Calculations on one Re atom on a free-standing trigonal-prismatic (1H) MoTe2 monolayer lacking one Te atom in the upper face and the Te atom directly beneath it with RPBE on r2SCAN+rVV10 geometries (remark: the same calculation in r2SCAN+rVV10 missed its lab check) yield a binding strength at the deepest site, measured from the isolated atom (positive if bound) of 4.75 eV and an energy relative to an adatom on the pristine sheet at its deepest site of -4.01 eV.
With PBEsol on rescaled r2SCAN geometries, we obtain for the substitutional-interstitial Mg-N pair (Mg on the Mo site) in Mo (Im-3m, cubic) (supercell of 108 sites, pair distance 1.91 Å, 4 shared host neighbours, N with 5 neighbouring Mo) (remark: not checked against measurements; the interaction reaches far, so further shells and periodic images may matter) a binding energy Eb (positive values indicate an attractive interaction) of 0.603 eV.
With PBEsol on rescaled r2SCAN geometries, we obtain for the F-O pair (F off-centre on a vacant Ru site and interstitial O) in Ru (P63/mmc) (96-site supercell, 3.32 Å apart, sharing no host neighbours, F beside 3 Ru, O beside 4 Ru) (remark: not checked against measurements; may include binding to the vacancy beside F; the interaction reaches far, so further shells and periodic images may matter) a binding energy Eb (positive values indicate an attractive interaction) of 0.133 eV.
Calculations on the Ru-O pair (Ru on Cu's site and interstitial O) in CuAl2 (I4/mcm) (θ phase structure, 96-site supercell, 3.82 Å apart, sharing 1 host neighbour, O beside 4 Al) with RPBE on rescaled r2SCAN geometries (remark: not checked against measurements) yield a binding energy Eb (positive values indicate an attractive interaction) of 0.123 eV.
With RPBE on rescaled r2SCAN geometries, we obtain for the Si-O pair (Si on Al's site and interstitial O) in RuAl (Pm-3m) (CsCl type structure, 108-site supercell, 4.46 Å apart, sharing no host neighbours, O beside 2 Al and 2 Ru) (remark: not checked against measurements) a binding energy Eb (positive values indicate an attractive interaction) of 0.006 eV.
With r²SCAN, we obtain for the substitutional-interstitial Ir-H pair (Ir on the Cu site) in Cu (Fm-3m, cubic) (supercell of 108 sites, pair distance 1.74 Å, 4 shared host neighbours, H with 5 neighbouring Cu) (remark: not checked against measurements) a binding energy Eb (positive values indicate an attractive interaction) of 0.140 eV.
Calculations on Zr single atom + V_Se(top) in free-standing InSe monolayer with r2SCAN+rVV10 (remark: this method missed its lab check) yield a binding strength at the deepest site, measured from the isolated atom (positive if bound) of 5.31 eV, a transition-state energy relative to the isolated atom, for passage through the sheet of -3.57 eV, a most favourable site energy per Zr atom relative to bulk Zr of 0.65 eV, an energy change on moving one Zr atom from the bulk to the transition state for crossing the sheet of 2.39 eV, an energy relative to an adatom on the pristine sheet at its deepest site of -3.46 eV and a relative energy of the pass-through transition state (zero: adatom on pristine sheet) of -1.72 eV.
Calculations on the C-C pair (interstitial C) in Co (Fm-3m) (108-site supercell, 3.72 Å apart, sharing 1 host neighbour, each C beside 6 Co) with r²SCAN (remark: not checked against measurements; r2SCAN overstates cobalt's moment) yield a binding energy Eb (positive values indicate an attractive interaction) of 0.158 eV.
With RPBE on rescaled r2SCAN geometries, we obtain for the substitutional-interstitial Cu-C pair (Cu on the Rh site) in Rh (Fm-3m, cubic) (supercell of 108 sites, pair distance 2.01 Å, 4 shared host neighbours, C with 5 neighbouring Rh) (remark: not checked against measurements) a binding energy Eb (positive values indicate an attractive interaction) of 0.015 eV.